Compound & Space group & Method & Result \\
\hline
LiBa$_2$B$_5$O$_{10}$ & P2$_1$/m & r²SCAN & average Li Bader charge 0.90 e; average Ba Bader charge 1.67 e; average B Bader charge 2.42 e; average O Bader charge -1.63 e \\
Cu2TiF8 & C2/m & r2SCAN+U+rVV10 & average Cu Bader charge 1.46 e; average Ti Bader charge 2.60 e; average F Bader charge -0.69 e \\
Tl3PaF7 & Cm & r²SCAN & m$_e$* (DOS) 1.6 m_0; effective conduction band density of states (300 K) 5.1e+19 per cm³; ΔE to next CB (same spin) 0.45 eV; energy offset to the CBM of the other spin channel 0.02 eV; valence band DOS mass 23 m_0; effective valence band density of states (300 K) 2.7e+21 per cm³ \\
Rb$_3$MgCd$_2$Cl$_9$ & P$\bar{3}$m1 & r2SCAN+rVV10 & valence-band separation E$_{v1}$ − E$_{v2}$ 0.00 eV \\